{"formula": "Mo3Si (trimolybdenum silicide)", "sg": "Pm-3n", "case": "vacancy-mediated platinum diffusion, substitutional on the Mo site, paired with V_Mo", "xc": "PBEsol on r2SCAN geometries", "remark": "not checked against measurements; an upper bound; activation energies built on it missed their lab check", "activation energy for migration in the [010] direction [eV]": 3.05, "upper bound on the migration barrier for three-dimensional diffusion [eV]": 3.25, "E_saddle,max (solute hops) − E_min (solute–vacancy pair) [eV]": 1.85}
{"formula": "RuSi", "sg": "Pm-3m", "case": "in shear on (112) along [11-1], other stresses relaxed", "xc": "RPBE", "Cauchy shear stress τ under 1.4% shear deformation [GPa]": 1.58, "Cauchy shear stress τ under 3.5% shear deformation [GPa]": 4.01, "Cauchy shear stress τ under 7% shear deformation [GPa]": 7.94, "Cauchy shear stress τ under 10.5% shear deformation [GPa]": 11.4}
{"formula": "anatase polymorph of TiO2 with substitution of 1 Ti by Sb and 1 O by N in every 16 formula units", "case": "most favorable arrangement found, no external stress", "xc": "DFT (LDA)", "remark": "the same calculation in r2SCAN+rVV10 missed its lab check; these methods wrongly put other TiO2 phases below rutile", "energy difference ΔE relative to the rutile structure [meV per formula unit]": -18.3}
{"formula": "otherwise hydrogen-terminated Si(110) surface", "case": "reaction AsH2C(CH3)3(g) → AsHC(CH3)3* + H* (dissociative adsorption) at two top atoms that face each other across a trough (bare Si and bare Si), in-plane supercell area 1.25 nm²", "xc": "r2SCAN+rVV10", "remark": "not checked against measurements", "reaction energy from separated reactants to product [eV]": -2.64}
{"formula": "Zn2SnO4 (P4122) with W on 6.25% of the Zn sites (1.5×10²¹ cm⁻³)", "case": "periodic array of neutral dopants, site beside 6 O, at the undoped r2SCAN lattice, site symmetry 2, no spin-orbit coupling", "xc": "HSE06 on r2SCAN geometries", "remark": "this method missed its lab check", "computed carrier-induced bandgap shift at matched electron density (undoped host, uniform neutralising background) [eV]": -0.165, "shift of the absorption edge to higher energy in the dopant-free host with the same number of extra electrons in jellium [eV]": 1.274, "Drude effective mass of the pure host with as many conduction electrons on a homogeneous positive background [m₀]": 0.440, "unscreened plasma energy Ep of the undoped host with an equal conduction-electron density on a uniform positive background [eV]": 2.20}
{"formula": "anatase (001) surface of TiO2, hydroxylated with 4.7 terminal OH per nm²", "case": "band of the O-H stretch of hydrogen-bonded OH bonded to Ti (the higher in wavenumber of 2 such; one mode per cell), 1.3 nm² per periodic cell", "xc": "rev-vdW-DF2", "remark": "such values missed their lab check in r2SCAN+rVV10; the real surface's full reconstruction is left out", "harmonic wavenumber [cm^-1]": 2925}
{"formula": "Al(CH3)3 on the (110) surface of molybdenum precovered with 4.5 N(CH3)2 species per nm²", "case": "slab cell with a surface area of 1.12 nm²", "xc": "r2SCAN+rVV10//rev-vdW-DF2", "remark": "the same calculation in rev-vdW-DF2 missed its lab check on clean surfaces", "adsorbate binding energy (negative = attractive) [eV]": -0.51}
{"formula": "HfO2:(Mg,W) in the polar Pca2₁ phase, on 6.25% and 6.25% of cation sites respectively", "case": "mechanically free, single SQS configuration Hf28Mg2W2O64, uniform polarization flip, spacer layers turn polar and polar layers turn into spacers", "xc": "HSE06 on r2SCAN+rVV10 geometries", "remark": "not checked against measurements; may be too low, as this method's own top may lie elsewhere", "ferroelectric switching energy barrier [meV per formula unit]": 27.5}
{"formula": "subsurface interstitial N under the Al-terminated Al3Ti(110) surface", "case": "1.4 N atoms/nm², most stable site up to 2.15 Å deep", "xc": "BEEF-vdW on rescaled rev-vdW-DF2 geometries", "remark": "the same calculation in rev-vdW-DF2 missed its lab check on pure metals", "absorption energy of N relative to NH3(g) − 3/2 H2(g) (negative = exothermic) [eV]": -0.22, "energy with respect to surface-adsorbed N [eV]": 0.18}
{"formula": "the aqueous equilibrium [V(H2O)6]³⁺ + C4H4O6²⁻ ⇌ [V(C4H4O6)(H2O)4]⁺ + 2 H2O", "case": "ligand, in any protonation state: L-tartrate", "xc": "ωB97M-V/C-PCM//B3LYP-D4 with no outer waters", "remark": "the same calculation in ωB97M-V/SMD missed its lab check", "log10 of the complex formation constant at 25 °C": 34.3}
{"formula": "a free-standing (-111) film of 6 cation layers cut from monoclinic (P21/c) HfO2", "case": "bare, doped with 2 Y for Hf and 1 O vacancy per 44 Å² cell, dopants in the middle layers", "xc": "r2SCAN+rVV10", "remark": "not checked against measurements", "solution energy E_sol with respect to C-type Y2O3 and monoclinic HfO2 [eV per Y]": 0.818, "vacuum-level step change abs(ΔE_vac(doped) − ΔE_vac(undoped)) [eV]": 0.52}
{"formula": "non-crystalline In-Ga oxide of metal composition In:Ga = 2:1", "case": "H atom (neighbours Ga at 1.57 Å (which has 3 O); nearest O at 2.52 and 2.53 Å) at interstitial H (charge -1; as H on metal; nearest metals Ga at 1.6 Å, In at 2.5 Å, In at 2.8 Å, In at 3.0 Å and Ga at 3.2 Å)", "xc": "LAK on r2SCAN geometries", "remark": "such values missed their lab check, which had only other elements; a learned potential made the glass; usually not the lowest form at this charge", "²H quadrupole coupling constant C_Q [MHz]": 0.073, "asymmetry ηQ of the quadrupole coupling tensor": 0.12}
{"formula": "otherwise clean Si0.25Ge0.75(001)-2×1", "case": "band of the Si-H stretch of SiH bonded to two Ge and Si (one mode per cell) at the reacting site before the step H* + H* → H2(g) (at neighbouring atoms of two dimers in one row (Si-H and Si-H)), 2.5 nm² per periodic cell", "xc": "r2SCAN+rVV10", "mean bond length ⟨r⟩ of the stretching bonds [Å]": 1.491, "Cartesian force constant of the bonded pair projected onto the bond axis [eV/Å²]": 16.3}
{"formula": "CH on Se's site in free-standing monolayer GaSe", "xc": "DFT-HSE06", "remark": "a lower bound, as the guest's own compounds aren't counted; not checked against measurements", "zero-charge formation energy under gallium-rich conditions, with carbon from graphite and hydrogen from H2 gas [eV]": 1.74, "zero-charge formation energy under selenium-rich conditions, with carbon from graphite and hydrogen from H2 gas [eV]": 3.16}
{"formula": "unbroken Si–O bond near the interface of nitrided SiO2 on (001) silicon", "case": "0.9 Å into the amorphous SiO2 from interface 1, total charge 0, reaction: among the atoms of Si-O + H2O, a step that breaks O-H and forms Si-O and O-H", "xc": "r2SCAN + harmonic transition-state theory", "remark": "one path at one site in one model; a more direct path may be much lower; a higher saddle may be missing; the reactants have a lower arrangement; only H's modes are counted, with one too many at the saddle; no tunnelling; not checked against measurements", "kH/kD for the forward reaction at 125 °C": 1.1, "kH/kD for the forward reaction at 400 °C": 1.1}
{"formula": "ZrSi2", "sg": "Cmcm", "case": "dissolved Os, rich limits set by the pure elements or spontaneous vacancies, ignoring other compounds", "xc": "PBEsol on r2SCAN geometries", "remark": "not checked against measurements", "Q_int (equilibrium, Zr-rich, from the most stable site) [eV]": 3.61, "Q_int (equilibrium, Si-rich, from the most stable site) [eV]": 3.61}
{"formula": "4H-silicon carbide", "sg": "P63mc", "case": "substitutional niobium impurity at the silicon site (Nb_Si), 4H, Si(k) site, charge state -1, 2 unpaired electrons, free-carrier scattering neglected, directionally averaged", "xc": "PBEsol (partly with r2SCAN force constants) + T-matrix and Boltzmann transport", "remark": "the same calculation in r2SCAN missed its lab check on dopants that give free carriers; the defect's scattering is probably a little low; leaves out scattering by the defect's spin or reorientation; rough, as it's largely extrapolated to long waves; rough, as its electronic state depends on the k-points; sensitive to a small gap between the defect's levels", "phononic thermal conductivity at 300 K with 1 × 10²¹ defects per cubic centimetre [W/(m·K)]": 55.2}
{"formula": "Co substituting for Cu at the coincidence interface of Al-terminated θ-CuAl2(001) with Ti(0001)", "case": "one solute atom per 1.08 nm², matched at 3:15 surface cells, rotated by 15°, Ti strained by 0.1% and -3.6%", "xc": "DFT-PBEsol", "remark": "not checked against measurements; an idealized interface, with no sites tried inside the Ti; the partner has distorted; the interface was relaxed in a higher electronic state", "solute segregation energy to the energetically preferred site from a substitutional site in bulk CuAl2 (negative if bound) [eV]": -0.01}
{"formula": "a shorted capacitor of polar (Pca21) Hf0.5Zr0.5O2 (001) between Si-ended CoSi2(001) electrodes", "case": "8 cation planes thick, ordered alloy, fluorite-type CoSi2 strained to fit the film, abrupt single-domain model, polarization counted from cubic fluorite, with 1/2 O removed for each outermost cation at its top interface, polarized toward the top interface", "xc": "r2SCAN+rVV10", "remark": "not checked against measurements", "average out-of-plane polar cation–anion displacement in the bulk [Å]": 0.29}
{"formula": "m-zirconium dioxide", "case": "substitutional nitrogen impurity at the oxygen site (N_O), O site with 3 Zr ligands, mean bond length 2.09 Å, net spin moment 0 μB when the charge is +3 and 1 μB when it is +2, metastable geometry at charge +2", "xc": "r2SCAN + one-dimensional multiphonon theory with HSE06 coupling", "remark": "one charge is never the lowest (negative U); the spin is unsure; a lower electronic state was found; one vibration describes it poorly; the host also self-traps holes; the repulsion is overstated; such values missed their lab check badly, and real capture can be far faster", "hole trapping cross-section at 300 K, direct multiphonon mechanism, trap charge +2 before capture [cm²]": 1.4e-21}
{"formula": "vapor-phase conversion of CoCl2 and Si2H6 into CoHCl and SiH3SiH2Cl by exchange of ligands", "xc": "transition-state theory with Eckart tunneling on CCSD(T)//ωB97X-D3(BJ)", "remark": "not checked against measurements; its basis overbinds saddles with such heavy atoms, so the barrier is probably too low", "log10 k at 100 °C (high-pressure limit, k in cm³ molecule⁻¹ s⁻¹)": -20.8, "log10 k at 200 °C (high-pressure limit, k in cm³ molecule⁻¹ s⁻¹)": -19.2, "log10 k at 300 °C (high-pressure limit, k in cm³ molecule⁻¹ s⁻¹)": -18.2, "log10 k at 400 °C (high-pressure limit, k in cm³ molecule⁻¹ s⁻¹)": -17.4}
{"formula": "clean Co(0001) surface", "case": "surface Co atom (bonded to 9 Co, and to C and Mo of the adsorbate; 0.1 Å above the adsorbate-free surface's top heavy atom; one of 3 alike) beside the adsorbed product of the step Mo(CO)6 → Mo(CO)5* + CO*, adsorbed at a surface density of 1.19 × 10¹⁴ per cm²", "xc": "r2SCAN ΔSCF on r2SCAN+rVV10 geometries", "remark": "its lab check passed, but had no case like this; the product may have lower forms; about the mean of a spin-split line", "Co 2p3/2 binding energy shift relative to the substrate peak [eV]": -0.07, "initial-state component of the Co 2p3/2 binding energy shift with respect to the substrate line [eV]": -0.04, "final-state (screening) contribution to the Co 2p3/2 binding energy shift from the substrate line [eV]": -0.03}
{"formula": "polar orthorhombic (Pca21) HfO2 with Al on 12.5% of the cation sites and compensating vacancies on 3.12% of the O sites", "case": "clamped to the polar phase's (001) plane at 0% biaxial strain, in its own lowest orientation, one quasi-random Hf28Al4O62 cell", "xc": "HSE06 on r2SCAN+rVV10 geometries", "remark": "not checked against measurements", "computed Eg (counting any defect levels) [eV]": 5.50}
{"formula": "α-cristobalite SiO2(101) with 4.9 single silanols per nm²", "case": "band of the bend of OH bonded to Si (mixed with the motion of the slab's own bonds; one mode per cell) at the reacting site before the step O-HfCl3* + H2 → O-HfHCl2* + HCl (earlier: HfCl4 binds at O-H and loses Cl as HCl), 1.6 nm² cell", "xc": "DFT-PBEsol", "remark": "not checked against measurements; less sure, as it couples to atoms that were held", "absolute IR intensity A per cell (E-field perpendicular to the surface) [km/mol]": 41}
{"formula": "shorted capacitor of wurtzite Al0.67Sc0.33N (0001) on Mo(110) and under W(110)", "case": "8 cation planes thick, ordered alloy with zigzag chains of the rarer cation, bcc Mo and bcc W strained to fit the film, abrupt single-domain model", "xc": "PBEsol on r2SCAN+rVV10 geometries", "remark": "not checked against measurements", "difference in electron barrier height averaged over both contacts (upward minus downward polarisation) [eV]": 0.10, "energy of the up-polarized state relative to the down-polarized state [J/m^2]": -0.18}
{"formula": "Ni_1 on Rh(110)", "xc": "transition-state theory on r2SCAN+rVV10 with PBEsol's prefactor", "remark": "this method missed its lab check on barriers; the slab's magnetism may be an artefact", "hopping rate per path in the easiest direction at 25 °C [s⁻¹]": 97000, "hopping rate per path in the easiest direction at 100 °C [s⁻¹]": 2.9e+06, "hopping rate per path in the easiest direction at 250 °C [s⁻¹]": 1.4e+08, "hopping rate per path in the easiest direction at 400 °C [s⁻¹]": 1.2e+09}
{"formula": "amorphous In-Zn oxide (In:Zn = 5:1)", "case": "O atom (bonded to 3 In; 2.90 Å from the defect) at an O vacancy holding one H (charge +1; as H on metal; the missing O was bonded to 4 In; nearest metals In at 2.0 Å, In at 2.4 Å, In at 2.5 Å, In at 2.7 Å and Zn at 3.1 Å)", "xc": "LAK on r2SCAN geometries", "remark": "such values missed their lab check; a learned potential made the glass", "¹⁷O C_Q [MHz]": 2.49}
{"formula": "amorphous oxide with a metal composition of In:Ga:Zn = 1:3:6", "case": "O atom (neighbours Ga at 1.84 Å (which has 4 O), Zn at 1.96 Å (4 O), In at 2.16 Å (5 O)), defect-free quenched configuration #7, spectral broadening 1 eV, measured ZnO peak used as the energy calibration standard", "xc": "LAK with a full core hole on r2SCAN geometries", "remark": "such values missed their lab check; a learned potential made the glass", "leading-edge position of the O K-edge XAS at σ_abs = 0.25 Mb [eV]": 531.91, "O K-edge XAS intensity-weighted average energy (IWAE, 528–548 eV) [eV]": 538.20, "energy of the 1st of 2 peaks in the oxygen K-edge X-ray absorption spectrum [eV]": 533.8, "O K-edge XAS peak position (peak 2 of 2) [eV]": 536.3}
{"formula": "surface reaction Ni(PF3)2_ads → Ni(PF3)_ads + PF3_ads on NiAl(100), Al termination", "xc": "r2SCAN+rVV10//rev-vdW-DF2", "remark": "this method puts whole depositions too far uphill", "energy of reaction with all species adsorbed separately [eV]": -0.96}
{"formula": "the reaction Ru(PhEt)(chd)(g) + 7 N2H4(g) → Ru(s) + 14 HCN(g) + 16 H2(g)", "case": "PhEt: ethylbenzene, chd: 1,3-cyclohexadiene", "xc": "rev-vdW-DF2", "remark": "this method missed its lab check, putting depositions too far uphill", "electronic reaction energy ΔEr [eV]": 16.83, "reaction free energy ΔG(T = 200 °C, pi = 1 bar for each gas) [eV]": -2.54, "reaction free energy ΔG(T = 300 °C, pi = 1 bar for each gas) [eV]": -5.65, "reaction free energy ΔG(T = 400 °C, pi = 1 bar for each gas) [eV]": -8.81}
{"formula": "dissociation of adsorbed IrCl(CO)3 to adsorbed IrCl(CO)2 and CO on the Ir(111) surface with NH preadsorbed at a coverage of 5.8 nm⁻²", "case": "slab cell with a surface area of 1.03 nm²", "xc": "rev-vdW-DF2", "remark": "this method missed its lab check on clean surfaces' barriers; a bond is so stretched that an adsorbate may be little more than its pieces; the layer rearranges into a higher form than its reference, and a lower one may exist", "transition-state energy relative to the adsorbed reactant [eV]": 0.32}
{"formula": "I-doped SnO2 (P42/mnm, 2.08% of O sites substituted, 1.1×10²¹ cm⁻³)", "case": "q = 0 dopants in a periodic supercell, undoped-host r2SCAN lattice parameters, site symmetry Cs, scalar-relativistic", "xc": "DFT-r2SCAN", "remark": "not checked against measurements; another form is close in energy, and other methods may prefer it", "computed in-gap impurity band centroid above the valence band edge [eV]": 0.23, "computed lowest energy of the dopant-induced band in the gap, referenced to the top of the valence band [eV]": 0.08, "computed upper edge of the dopant-induced band in the gap with respect to the valence-band maximum [eV]": 0.37, "occupancy of the in-gap impurity band [%]": 100, "I-projected weight of the in-gap impurity band [%]": 25, "contribution of the atoms neighboring I to the in-gap impurity band [%]": 4}